Computed values

orthorhombic CoYC₂ (Amm2) by PBEsol => D(E) averaged from about 0.2 eV below to about 0.2 eV above EF 0.394 states/eV per atom, mean Fermi speed 2.371 10⁵ m/s, Voigt–Reuss–Hill shear modulus 104.0 GPa, E_Hill 262.1 GPa, ν (Hill average) 0.261, polycrystalline P-wave velocity 7.245 km/s
tetragonal PdHf (P4/nmm) by PBEsol => D(E) averaged from about 0.2 eV below to about 0.2 eV above EF 0.825 states/eV per atom
RuPd (P4/nmm) by HSE06 => D(E) averaged from about 0.2 eV below to about 0.2 eV above EF 0.788 states/eV per atom, mean Fermi speed 6.052 10⁵ m/s
tetragonal Ni₂RhMgC (P4/mmm) by r2SCAN => D(E) averaged from about 0.2 eV below to about 0.2 eV above EF 0.644 states/eV per atom, direction-averaged ωp 3.597 eV, ab-plane unscreened plasma frequency 3.365 eV, intraband plasma frequency ωp (E ∥ c) 4.021 eV, orientationally averaged ρλ figure of merit 12.08 10⁻¹⁶ Ω m², ρλ perpendicular to the c-axis 14.32 10⁻¹⁶ Ω m²
tetragonal La₂Mg₃Sr (P4/mmm) by r²SCAN+SOC => D(E) averaged from about 0.2 eV below to about 0.2 eV above EF 0.871 states/eV per atom
rhombohedral TiHfCN (R3m) by vdW-DF2 => D(E) averaged from about 0.2 eV below to about 0.2 eV above EF 0.327 states/eV per atom, mean Fermi speed 6.118 10⁵ m/s, direction-averaged ωp 5.891 eV, ab-plane unscreened plasma frequency 5.916 eV, intraband plasma frequency ωp (E ∥ c) 5.842 eV, orientationally averaged ρλ figure of merit 9.596 10⁻¹⁶ Ω m²
monoclinic SnTiS₃Se (Cm) by r²SCAN+rVV10 => D(E) averaged from about 0.2 eV below to about 0.2 eV above EF 0.148 states/eV per atom
cubic La₄O (Pm3̄m) by HSE06 (remark: doubtful) => D(E) averaged from about 0.2 eV below to about 0.2 eV above EF 0.822 states/eV per atom
Mo3Ir2Cu3 (Amm2) by LDA => D(E) averaged from about 0.2 eV below to about 0.2 eV above EF 1.006 states/eV per atom
cubic BeNaRb₂F₆ (Fm3̄m) by LAK (remark: doubtful: the average over energy may be far from the value at the Fermi level itself, and can even change the other way) => D(E) averaged from about 0.2 eV below to about 0.2 eV above EF 1.365 states/eV per atom
hexagonal AuMo₄C₂As (P6̄m2) by r²SCAN-L => D(E) averaged from about 0.2 eV below to about 0.2 eV above EF 0.642 states/eV per atom
tetragonal BiCe₂O₂ (I4/mmm) by PBEsol+SOC => D(E) averaged from about 0.2 eV below to about 0.2 eV above EF 2.448 states/eV per atom, maximum atom-resolved spin moment 0.497 μ_B, maximum magnitude of the site-projected orbital moment 0.576 μ_B
tetragonal Ga₂Cr₅Hf (P4̄m2) by SOGGA11 => D(E) averaged from about 0.2 eV below to about 0.2 eV above EF 0.933 states/eV per atom
hexagonal AgZrMg (P6₃/mmc) by WC => D(E) averaged from about 0.2 eV below to about 0.2 eV above EF 0.581 states/eV per atom
rhombohedral Zn₂Au₂Pd (R3̄m), at 3 GPa by PBEsol => D(E) averaged from about 0.2 eV below to about 0.2 eV above EF 0.219 states/eV per atom
tetragonal GaZr₂Sb₃ (P4̄m2), +1.2% shear, axes [100] and [001] by HISS+SOC => D(E) averaged from about 0.2 eV below to about 0.2 eV above EF 0.281 states/eV per atom, ΔE vs. the undeformed cell 0.759 meV/atom, σ_shear 0.872 GPa
orthorhombic ordered AgGe₀.₅Si₀.₅Te₂ (Fmm2) by LDA => D(E) averaged from about 0.2 eV below to about 0.2 eV above EF 0.061 states/eV per atom
orthorhombic NiNbTi (Fmmm) by PBEsol => D(E) averaged from about 0.2 eV below to about 0.2 eV above EF 1.037 states/eV per atom, Voigt–Reuss–Hill shear modulus 55.37 GPa, E_Hill 150.8 GPa, direction-averaged ωp 3.047 eV, orientationally averaged ρλ figure of merit 12.84 10⁻¹⁶ Ω m², ν (Hill average) 0.361
orthorhombic Al₃PtRu₂ (Cmmm), at 1.5 GPa by r2SCAN => D(E) averaged from about 0.2 eV below to about 0.2 eV above EF 0.217 states/eV per atom
orthorhombic MnSr₂O₃ (Immm), uniaxial strain ∥ [010]: +1% by MS1 => D(E) averaged from about 0.2 eV below to about 0.2 eV above EF 0.126 states/eV per atom, electron spin polarization in an energy window around EF 10.92 %, maximum atom-resolved spin moment 3.214 μ_B
orthorhombic GaIr₃ (Cmmm) by rVV10 => D(E) averaged from about 0.2 eV below to about 0.2 eV above EF 0.801 states/eV per atom, mean Fermi speed 4.517 10⁵ m/s
hexagonal SnCu₃ (P6₃/mmc), (112̄0) biaxial strain, ε = +1.5% by r2SCAN (remark: doubtful) => D(E) averaged from about 0.2 eV below to about 0.2 eV above EF 0.278 states/eV per atom
Ni2CuGa (I4/mmm) by MS2 => D(E) averaged from about 0.2 eV below to about 0.2 eV above EF 0.347 states/eV per atom, mean Fermi speed 6.534 10⁵ m/s
Mo2ZrN (Cmmm) by HSE06 => D(E) averaged from about 0.2 eV below to about 0.2 eV above EF 0.595 states/eV per atom, mean Fermi speed 4.012 10⁵ m/s
orthorhombic Al₅PtMoTi (Pmm2) by HISS => D(E) averaged from about 0.2 eV below to about 0.2 eV above EF 0.395 states/eV per atom
La2CoGe (R3m), on the lattice of La2CoSi by BEEF-vdW => D(E) averaged from about 0.2 eV below to about 0.2 eV above EF 1.133 states/eV per atom, mean Fermi speed 2.145 10⁵ m/s
orthorhombic MoNbTi (Imma) by WC => D(E) averaged from about 0.2 eV below to about 0.2 eV above EF 1.137 states/eV per atom
rhombohedral InTi₂N (R3m) by PBEsol => D(E) averaged from about 0.2 eV below to about 0.2 eV above EF 0.569 states/eV per atom, mean Fermi speed 2.647 10⁵ m/s
B19 PtV (Pmma), uniaxial [001] strain of +4.5%, laterally clamped by LAK => D(E) averaged from about 0.2 eV below to about 0.2 eV above EF 1.092 states/eV per atom, mean Fermi speed 3.034 10⁵ m/s, ΔE vs. the undeformed cell 30.55 meV/atom, longitudinal stress in uniaxial tension (+) or compression (−) 14.09 GPa
MnFeInGa (Pmmm), -2% biaxial strain in the (010) plane by LAK => D(E) averaged from about 0.2 eV below to about 0.2 eV above EF 0.340 states/eV per atom, mean Fermi speed 6.835 10⁵ m/s, electron spin polarization in an energy window around EF -14.16 %, maximum atom-resolved spin moment 3.636 μ_B
TaW5 (Cmmm), -1.2% uniaxial strain along [001] by HSE06 => D(E) averaged from about 0.2 eV below to about 0.2 eV above EF 0.260 states/eV per atom, ΔE vs. the undeformed cell 2.634 meV/atom, longitudinal stress in uniaxial tension (+) or compression (−) -4.645 GPa
orthorhombic ordered Hf₀.₂₅Zr₀.₂₅Ti₀.₅N (Pmm2) by r2SCAN => D(E) averaged from about 0.2 eV below to about 0.2 eV above EF 0.281 states/eV per atom